{"formula": "SiMe3(OH) adsorbed on Si(100)-(2×1), with one OH and one H on each dimer, and every OH on the same side of the row", "case": "non-dissociative adsorption, θ = 0.85 nm⁻²", "xc": "r2SCAN+rVV10", "remark": "not checked against measurements", "adsorption energy (negative if bound) [eV]": -0.83}
{"formula": "reaction Ta(N(CH3)2)3(NH2)* → Ta(N(CH3)2)3(NH)* + H* on N-terminated ε-TaN(10-11)", "xc": "rev-vdW-DF2", "remark": "this method puts whole depositions too far uphill", "reaction energy with each species adsorbed separately [eV]": -1.25}
{"formula": "HCHO adsorbed on TiN(111), with a full layer of NH in the places of the next N", "case": "coverage 1.08 per nm², intact", "xc": "r2SCAN+rVV10", "remark": "an idealized termination", "minimum nonbonded C(ads)···H(surf) distance [angstrom]": 2.38, "largest C-O bond length change upon adsorption [angstrom]": 0.009, "largest C-H bond length change upon adsorption [angstrom]": -0.001}
{"formula": "the reaction CH3C(CH2)C(C)CH2* → CH2C(C)C(CH2)CH2* + H* on Ru(10-15)", "xc": "rev-vdW-DF2", "remark": "not checked against measurements", "reaction energy with each species adsorbed separately [eV]": -0.06}
{"formula": "antipolar orthorhombic (Pbca) HfO2 with Si on 3.12% of the cation sites and uncompensated vacancies on 3.12% of the O sites", "case": "stress-free, one quasi-random Hf31SiO62 cell", "xc": "HSE06 on r2SCAN+rVV10 geometries", "remark": "not checked against measurements", "HOMO offset relative to the polar orthorhombic Pca2_1 phase, with levels aligned at the anions [eV]": -0.48, "CBM relative to the polar Pca21 phase's CBM, anion-aligned [eV]": -0.19}
{"formula": "cyclo-C(CH2CH3)CH2CHCHCHCH adsorbed on Mo(111)", "xc": "optB88-vdW//rev-vdW-DF2", "remark": "the same calculation in rev-vdW-DF2 missed its lab check", "formation energy (reference species: CH4(g), H2(g)) [eV]": 5.44}
{"formula": "a Si vacancy near the interface of pseudomorphic Si0.75Ge0.25 on Si(001)", "case": "0.7 Å into the Si0.75Ge0.25 from interface 1, at a site bonded to 1 Ge + 3 Si", "xc": "HSE06 hybrid DFT", "remark": "one site in one model; this method missed its lab check", "isotropic Si-29 hyperfine coupling constant of the atom with the largest spin density, charge state -1 [MHz]": -390.4}
{"formula": "β-Si3N4", "sg": "P63/m", "case": "interstitial N, net spin 1 μB at charge +2 and 0 μB at charge +1", "xc": "HSE06 hybrid DFT", "(+1/+2) CTL above the VBM [eV]": 0.25, "(+1/+2) CTL below the CBM [eV]": 5.51}
{"formula": "copper", "sg": "Fm-3m", "case": "shear plane (111), shear direction [11-2], constant isotropic confining pressure 8 GPa, all other stresses relaxed, stress and strain zeroed after pressurization", "xc": "r2SCAN meta-GGA", "interatomic distance of the Cu-Cu neighbours stretched most by the load at 12.2% strain in shear [angstrom]": 2.618, "interatomic distance of the Cu-Cu neighbours stretched most by the load at 14% strain in shear [angstrom]": 2.637, "interatomic distance of the Cu-Cu neighbours stretched most by the load at 17.5% strain in shear [angstrom]": 2.675}
{"formula": "zinc-blende ZnSe", "sg": "F-43m", "case": "W on Zn's site, in the growth that favours it most, with chemical potentials relative to the elements of 0 eV for W and -0.79 eV for Zn", "xc": "r2SCAN with HSE06 band edges", "remark": "an unsure finite-size correction; not checked against measurements", "defect formation energy of the +4 charge state for E_F at the valence band edge [eV]": 1.52, "defect formation energy of the +3 charge state for E_F at the valence band edge [eV]": 1.11}
{"formula": "cyclopentadiene (C5H6) on the mixed Co/Si termination of CoSi(100)", "xc": "rev-vdW-DF2", "change in zero-point vibrational energy (ZPVE) upon adsorption [eV]": 0.06, "net charge of the adsorbed species by Bader analysis [e]": -0.66, "adsorbate-induced work function change, one adsorbate per 1.17 nm² [eV]": -0.56, "largest harmonic frequency of the adsorbed species [1/cm]": 3092}
{"formula": "C2H4 adsorbed on OH-terminated 4H-SiC(0001), with one OH on each top Si atom", "case": "non-dissociative adsorption, θ = 1.02 nm⁻²", "xc": "r2SCAN+rVV10", "remark": "an idealized termination", "substrate deformation energy E_def,sub [eV]": 0.02, "distortion energy of the adsorbate, E_dist,ads [eV]": 0.00, "interaction energy between the distorted adsorbate and distorted surface [eV]": -0.24, "non-local dispersion part of the adsorption energy [eV]": -0.13, "adsorption-induced change in zero-point energy [eV]": 0.03, "highest adsorbate harmonic frequency [1/cm]": 3220}
{"formula": "hafnium orthosilicate", "sg": "I4_1/amd", "case": "Si vacancy, charge -2, spin 1, about C2 symmetry, nucleus: Hf with 8 O at 1.93 to 2.37 Å, 4.42 Å from the atom with the most spin, mean of 2 alike", "xc": "DD-PBE0 on HSE06 geometries", "remark": "this charge is never the stable one; the isotropic part lacks core polarization", "isotropic hyperfine coupling constant of ¹⁷⁷Hf [MHz]": 2.80, "dipolar ¹⁷⁷Hf hyperfine coupling constant T (A∥ = a_iso + 2T) [MHz]": 0.35}
{"formula": "reaction CH2CCCHCHCH* + O* → CH2CCCHCHC* + OH* on the Rh(211) surface", "xc": "harmonic transition-state theory on optB88-vdW//rev-vdW-DF2", "remark": "the same calculation in rev-vdW-DF2 missed its lab check on barriers", "log10 of the forward rate coefficient in s⁻¹ per surface site at 200 °C, for unit coverages of the reactants": 0.6, "log10 of the forward rate coefficient in s⁻¹ per surface site at 300 °C, for unit coverages of the reactants": 2.7, "log10 of the forward rate coefficient in s⁻¹ per surface site at 400 °C, for unit coverages of the reactants": 4.2, "common logarithm of the rate constant of the back reaction in s⁻¹ per site, at 300 °C and unit coverages": -0.5}
{"formula": "gaseous Ga(OEt)", "case": "name: ethoxogallium", "xc": "CCSD(T)//ωB97X-D3(BJ)", "remark": "not checked against measurements", "vertical IP [eV]": 9.31, "adiabatic ionization energy [eV]": 9.03}
{"formula": "Si DB (SiO2≡Si•) near the SiO2/strained Si0.75Ge0.25(110) interface (Si0.75Ge0.25 lattice-matched to Si)", "case": "1.4 Å into the amorphous SiO2 from interface 1, total charge 0, reaction: Si-H → H in one of that atom's back bonds", "xc": "r2SCAN meta-GGA", "remark": "one path at one site in one model; the bonds that change differ from those named; a lower spin state wasn't relaxed; only H's modes are counted; the same calculation in HSE06 missed its lab check", "ΔZPE of the forward barrier for H [eV]": -0.058, "ZPE(TS) − ZPE(initial state), D isotope [eV]": -0.041, "ΔE_ZPE,rev (H) [eV]": -0.037, "zero-point energy correction to the reverse barrier for deuterium [eV]": -0.026, "ZPE correction to the reaction energy (H) [eV]": -0.021, "difference in zero-point energy between products and reactants, with deuterium [eV]": -0.015}
{"formula": "InGaZnO4 (space group R3m) doped with 1.4×10²¹ cm⁻³ F on 2.78% of the O sites", "case": "crystal with Ga and Zn in separate layers, periodic array of neutral dopants, site beside 1 Ga and 3 Zn, at the undoped r2SCAN lattice, site symmetry m, no spin-orbit coupling", "xc": "HSE06 on r2SCAN geometries", "remark": "not checked against measurements; another form is close in energy, and other methods may prefer it", "free-electron density normalized to the dopant density (n/N_dop)": 1}
{"formula": "free-standing (100) slab of polar orthorhombic (Pca21) HfO2 with 6 cation layers", "case": "polar axis along c, 2 HF adsorbed on each surface per 25 Å² cell", "xc": "r2SCAN on r2SCAN+rVV10 geometries", "remark": "not checked against measurements; sensitive to the arrangement of H", "magnitude of the vacuum-level step across the film [eV]": 0.00}
{"formula": "gaseous SnMe(NMe2)3", "case": "name: tris(dimethylamido)(methyl)tin", "xc": "ωB97M-V without VV10//ωB97X-D3(BJ)", "remark": "not checked against measurements", "static electronic polarizability (α_xx + α_yy + α_zz)/3 [Å³]": 22.9}
{"formula": "perovskite SrTiO3", "case": "(110) film at 0% biaxial strain, space group R3c, pseudocubic axes a ≤ b", "xc": "PBEsol on r2SCAN+rVV10 geometries", "remark": "this method missed its lab check; its symmetry isn't settled", "electronic dielectric constant along a": 6.25, "ε_∞ along b": 6.24, "high-frequency dielectric constant along c": 6.27}
{"formula": "otherwise hydrogen-terminated Ge(001) 2x1 surface", "case": "reaction BH3(g) → BH2* + H* (dissociative adsorption; BH2 goes to the Sn atom and H to the Ge atom) at the two atoms of one dimer (bare Ge and bare Sn), A = 2.56 nm² per surface cell", "xc": "transition-state theory on rev-vdW-DF2//r2SCAN+rVV10", "remark": "r2SCAN+rVV10 missed its lab check on barriers", "log10 k_ads→TS (k in s⁻¹) at 300 °C": 10.6, "log10 k_ads→TS (k in s⁻¹) at 400 °C": 10.9, "log10 k_ads→TS (k in s⁻¹) at 500 °C": 11.2}
{"formula": "Hf(NH2)I2(ads) → Hf(NH)I2(ads) + H(ads) on HfN(100) with mixed Hf/N termination", "xc": "harmonic transition-state theory on RPBE//rev-vdW-DF2", "remark": "the program warned about an electronic state; the barrier may be too low, as DFT didn't follow the whole path", "log10 of the forward rate constant in s⁻¹ at 200 °C": 7.3, "log10 of the forward rate constant in s⁻¹ at 300 °C": 8.3, "log10 of the forward rate constant in s⁻¹ at 400 °C": 9.0, "common logarithm of the rate constant of the back reaction in s⁻¹ per site, at 300 °C and unit coverages": 2.6}
{"formula": "gaseous FeF2⁺", "case": "sextet, cation of: iron difluoride", "xc": "ωB97X-D3(BJ)", "Hirshfeld charge on Fe [e]": 1.25, "Hirshfeld partial charge on each fluorine atom [e]": -0.12, "Hirshfeld spin population on the Fe atom": 4.30, "Hirshfeld spin population on each F atom": 0.35}
{"formula": "a-InGaZnO4 (cooling rate 3 K/ps)", "case": "O atom (bonded to 1 In and 2 Ga; 3.22 Å from the defect) at an O vacancy (charge 0; the missing O was bonded to 2 In and 1 Zn; nearest metals Zn at 1.6 Å, In at 1.9 Å, In at 1.9 Å, Ga at 3.3 Å and Zn at 3.6 Å)", "xc": "HSE06 on r2SCAN geometries", "remark": "such values missed their lab check; a learned potential made the glass", "¹⁷O quadrupole coupling constant (C_Q) [MHz]": 5.55}